Calculated properties

With r2SCAN+rVV10//rev-vdW-DF2, we obtain for the reaction Hf(NH2)I3* → Hf(NH)I3* + H* on Hf/N-terminated HfN(100) (remark: this method puts whole depositions too far uphill) a reaction energy with each species adsorbed separately of -0.50 eV.
With TASK on r2SCAN+rVV10 geometries, we obtain for a shorted capacitor of wurtzite Al0.67Sc0.33N (0001) on Pt(111) and under W(110) (8 cation planes thick, ordered alloy with zigzag chains of the rarer cation, fcc Pt and bcc W strained to fit the film, abrupt single-domain model, polarized away from the top interface) (remark: not checked against measurements; an electrode reconstructed) an out-of-plane electric field in the film (negative when opposite to the polarization) of 7.7 MV/cm.